Calculations on Li2WO4·H2O (space group P21, No. 4) with G0W0 from r2SCAN, before the exciton yield a calculated band gap by G0W0, before the exciton of 8.39 eV.